Computed values

* an isolated pair of neutral Mn and In atoms, lowest electronic state found, spin-unrestricted: scalar-relativistic MP2 (remark: less sure, as one determinant describes the pair poorly; unlike r2SCAN's) net number of unpaired electrons at 1.4 Å 2
* isolated Li⁰–Cs⁰ atom pair, lowest-energy state found, separate α and β spatial orbitals: scalar-relativistic CCSD(T) (remark: less sure, as one determinant describes the pair poorly; unlike r2SCAN's) net number of unpaired electrons at 2 Å 0.00
* an isolated pair of neutral W and Pt atoms, lowest electronic state found, spin-unrestricted: scalar-relativistic r2SCAN net number of unpaired electrons at 0.45 Å 2, net number of unpaired electrons at 0.5 Å 2, net number of unpaired electrons at 0.6 Å 2, net number of unpaired electrons at 0.7 Å 4, net number of unpaired electrons at 0.8 Å 4, net number of unpaired electrons at 0.9 Å 4
* an isolated pair of neutral F and Ta atoms, lowest electronic state found, spin-unrestricted: scalar-relativistic PBE0 (remark: unlike r2SCAN's) net number of unpaired electrons at 1.5 Å 2
* an isolated pair of neutral Br and Ta atoms, lowest electronic state found, spin-unrestricted: scalar-relativistic Hartree-Fock (remark: unlike r2SCAN's) net number of unpaired electrons at 0.35 Å 2, net number of unpaired electrons at 0.5 Å 2, net number of unpaired electrons at 1.2 Å 6, net number of unpaired electrons at 1.3 Å 2, net number of unpaired electrons at 1.4 Å 2, net number of unpaired electrons at 1.5 Å 2
* system of two uncharged Ir atoms in free space, lowest-energy state found, separate α and β spatial orbitals: scalar-relativistic r2SCAN (remark: spin-contaminated, so the true ground state's may differ) net number of unpaired electrons at 1 Å 2
* an isolated pair of neutral O and Se atoms, lowest electronic state found, spin-unrestricted: scalar-relativistic r2SCAN net number of unpaired electrons at 0.15 Å 0.00, net number of unpaired electrons at 0.2 Å 0.00, net number of unpaired electrons at 0.25 Å 0.00, net number of unpaired electrons at 0.3 Å 2, net number of unpaired electrons at 0.35 Å 2, net number of unpaired electrons at 0.4 Å 2
* isolated Mg⁰–Ni⁰ atom pair, lowest-energy state found, separate α and β spatial orbitals: scalar-relativistic r2SCAN net number of unpaired electrons at 2.2 Å 2
* isolated Se⁰–Xe⁰ atom pair, lowest-energy state found, separate α and β spatial orbitals: scalar-relativistic r2SCAN net number of unpaired electrons at 0.3 Å 4, net number of unpaired electrons at 0.35 Å 0.00, net number of unpaired electrons at 0.4 Å 2, net number of unpaired electrons at 0.5 Å 4, net number of unpaired electrons at 0.6 Å 4, net number of unpaired electrons at 0.7 Å 0.00
* isolated He⁰–Pt⁰ atom pair, lowest-energy state found, separate α and β spatial orbitals: scalar-relativistic r2SCAN net number of unpaired electrons at 0.35 Å 0.00, net number of unpaired electrons at 0.4 Å 0.00, net number of unpaired electrons at 0.45 Å 0.00, net number of unpaired electrons at 0.5 Å 0.00, net number of unpaired electrons at 0.6 Å 0.00, net number of unpaired electrons at 0.7 Å 0.00
* isolated C⁰–V⁰ atom pair, lowest-energy state found, separate α and β spatial orbitals: scalar-relativistic r2SCAN (remark: spin-contaminated, so the true ground state's may differ) net number of unpaired electrons at 1.4 Å 1
* an isolated pair of neutral Ar and Os atoms, lowest electronic state found, spin-unrestricted: scalar-relativistic CCSD(T) (remark: unlike r2SCAN's) net number of unpaired electrons at 0.9 Å 0.00, net number of unpaired electrons at 2 Å 2
* isolated Li⁰–Cr⁰ atom pair, lowest-energy state found, separate α and β spatial orbitals: scalar-relativistic r2SCAN net number of unpaired electrons at 1.3 Å 5, net number of unpaired electrons at 1.4 Å 5, net number of unpaired electrons at 1.5 Å 5, net number of unpaired electrons at 1.6 Å 5, net number of unpaired electrons at 1.8 Å 5, net number of unpaired electrons at 2 Å 5
* an isolated pair of neutral C and W atoms, lowest electronic state found, spin-unrestricted: scalar-relativistic PBE0 (remark: unlike r2SCAN's) net number of unpaired electrons at 0.6 Å 0.00
* isolated H⁰–Rb⁰ atom pair, lowest-energy state found, separate α and β spatial orbitals: scalar-relativistic LDA (remark: unlike r2SCAN's) net number of unpaired electrons at 0.7 Å 0.00
* isolated K⁰–Au⁰ atom pair, lowest-energy state found, separate α and β spatial orbitals: scalar-relativistic r2SCAN net number of unpaired electrons at 0.3 Å 2, net number of unpaired electrons at 0.35 Å 2, net number of unpaired electrons at 0.4 Å 2, net number of unpaired electrons at 0.45 Å 2, net number of unpaired electrons at 0.5 Å 2, net number of unpaired electrons at 0.6 Å 2
* isolated B⁰–Ta⁰ atom pair, lowest-energy state found, separate α and β spatial orbitals: scalar-relativistic MP2 (remark: less sure, as one determinant describes the pair poorly; unlike r2SCAN's) net number of unpaired electrons at 1.3 Å 0.00, net number of unpaired electrons at 1.4 Å 0.00
* isolated Rb⁰–Hf⁰ atom pair, lowest-energy state found, separate α and β spatial orbitals: scalar-relativistic Hartree-Fock (remark: unlike r2SCAN's) net number of unpaired electrons at 0.4 Å 3, net number of unpaired electrons at 0.6 Å 3, net number of unpaired electrons at 0.7 Å 3, net number of unpaired electrons at 0.8 Å 3, net number of unpaired electrons at 0.9 Å 3, net number of unpaired electrons at 1.2 Å 3
* isolated As⁰–Ru⁰ atom pair, lowest-energy state found, separate α and β spatial orbitals: scalar-relativistic PBE0 (remark: unlike r2SCAN's) net number of unpaired electrons at 0.8 Å 1
* isolated Cl⁰–Sc⁰ atom pair, lowest-energy state found, separate α and β spatial orbitals: scalar-relativistic Hartree-Fock (remark: unlike r2SCAN's) net number of unpaired electrons at 0.2 Å 4, net number of unpaired electrons at 0.25 Å 2, net number of unpaired electrons at 0.35 Å 2, net number of unpaired electrons at 0.4 Å 2, net number of unpaired electrons at 1.1 Å 4, net number of unpaired electrons at 1.2 Å 0.00
* system of two uncharged Sr atoms in free space, lowest-energy state found, separate α and β spatial orbitals: scalar-relativistic LDA (remark: unlike r2SCAN's) net number of unpaired electrons at 0.3 Å 2, net number of unpaired electrons at 0.9 Å 0.00, net number of unpaired electrons at 1.1 Å 0.00, net number of unpaired electrons at 1.2 Å 2, net number of unpaired electrons at 1.3 Å 2, net number of unpaired electrons at 1.4 Å 2
* isolated Kr⁰–Cd⁰ atom pair, lowest-energy state found, separate α and β spatial orbitals: scalar-relativistic Hartree-Fock (remark: unlike r2SCAN's) net number of unpaired electrons at 0.5 Å 4, net number of unpaired electrons at 0.6 Å 0.00, net number of unpaired electrons at 0.7 Å 0.00
* isolated Cu⁰–Pb⁰ atom pair, lowest-energy state found, separate α and β spatial orbitals: scalar-relativistic MP2 (remark: unlike r2SCAN's) net number of unpaired electrons at 1.6 Å 3
* isolated He⁰–Ti⁰ atom pair, lowest-energy state found, separate α and β spatial orbitals: scalar-relativistic Hartree-Fock (remark: unlike r2SCAN's) net number of unpaired electrons at 1.3 Å 2, net number of unpaired electrons at 1.8 Å 2, net number of unpaired electrons at 2 Å 2, net number of unpaired electrons at 2.2 Å 2, net number of unpaired electrons at 2.4 Å 2
* isolated Fe⁰–Pb⁰ atom pair, lowest-energy state found, separate α and β spatial orbitals: scalar-relativistic r2SCAN net number of unpaired electrons at 0.35 Å 2, net number of unpaired electrons at 0.4 Å 2, net number of unpaired electrons at 0.45 Å 0.00, net number of unpaired electrons at 0.5 Å 0.00, net number of unpaired electrons at 0.6 Å 0.00, net number of unpaired electrons at 0.7 Å 0.00
* isolated Ga⁰–Xe⁰ atom pair, lowest-energy state found, separate α and β spatial orbitals: scalar-relativistic r2SCAN net number of unpaired electrons at 2.2 Å 1, net number of unpaired electrons at 2.4 Å 1, net number of unpaired electrons at 2.6 Å 1, net number of unpaired electrons at 2.8 Å 1, net number of unpaired electrons at 3 Å 1, net number of unpaired electrons at 3.25 Å 1
* isolated Ir⁰–Bi⁰ atom pair, lowest-energy state found, separate α and β spatial orbitals: scalar-relativistic r2SCAN net number of unpaired electrons at 1.8 Å 0.00, net number of unpaired electrons at 2 Å 0.00, net number of unpaired electrons at 2.2 Å 0.00, net number of unpaired electrons at 2.4 Å 2
* isolated P⁰–Re⁰ atom pair, lowest-energy state found, separate α and β spatial orbitals: scalar-relativistic CCSD(T) (remark: unlike r2SCAN's) net number of unpaired electrons at 0.7 Å 0.00, net number of unpaired electrons at 0.8 Å 0.00, net number of unpaired electrons at 1.4 Å 2, net number of unpaired electrons at 1.5 Å 2, net number of unpaired electrons at 1.6 Å 2, net number of unpaired electrons at 1.8 Å 2
* isolated Ge⁰–Kr⁰ atom pair, lowest-energy state found, separate α and β spatial orbitals: scalar-relativistic r2SCAN net number of unpaired electrons at 2 Å 2, net number of unpaired electrons at 2.2 Å 2, net number of unpaired electrons at 2.4 Å 2, net number of unpaired electrons at 2.6 Å 2, net number of unpaired electrons at 2.8 Å 2
* isolated Kr⁰–Ba⁰ atom pair, lowest-energy state found, separate α and β spatial orbitals: scalar-relativistic r2SCAN (remark: spin-contaminated, so the true ground state's may differ) net number of unpaired electrons at 1.3 Å 0.00, net number of unpaired electrons at 1.4 Å 2
* system of two uncharged Ag atoms in free space, lowest-energy state found, separate α and β spatial orbitals: scalar-relativistic Hartree-Fock (remark: unlike r2SCAN's) net number of unpaired electrons at 1.1 Å 4, net number of unpaired electrons at 1.3 Å 2
* isolated Fe⁰–Kr⁰ atom pair, lowest-energy state found, separate α and β spatial orbitals: scalar-relativistic MP2 (remark: unlike r2SCAN's) net number of unpaired electrons at 1 Å 0.00, net number of unpaired electrons at 1.8 Å 2